DFT results

Compound, Space group, System, Theory, Remark, Result
Sr6Pt2Au intermetallic, "P-31m, #162", "(11-20) slab, slab thickness = 7.4 Å", SOGGA, -, average DOS within approximately ±0.2 eV of the Fermi level 0.616 states/eV per atom
Mn4RhCo3 intermetallic, "I4/mmm, #139", "(100) slab, slab thickness = 8.1 Å", r2SCAN+rVV10, -, work function Φ 4.4 eV
Cu3Al5 intermetallic, "C2/m, #12", "(100) slab, slab thickness = 4.6 Å", MS-PBEl, -, calculated electronic band gap 0.0 eV
BaSrMg2In6 intermetallic, "C222, #21", -, LDA, doubtful: it includes the strain energy of another functional's geometry, E_f -0.4 eV atom⁻¹
ScInN2, P3m1, "Pb substituting for Sc (site 1 of 3), 1 in 9", r²SCAN, "doubtful: the moment doesn't fit the electron count, so bands are partly filled on this k-mesh", total spin magnetic moment of the cell 0.875 μB; largest single-site spin moment (m_max) 0.127 μB
HfRhP, P31m, -, r²SCAN, -, cell parameter a 6.451 Å; cell parameter along the c axis 3.757 Å
HfTi2S3Se3, Cm, -, HSE06+D3, -, calculated electronic band gap 0.5 eV
SrCuGe3, Fmm2, -, r²SCAN, -, incompressibility 71 GPa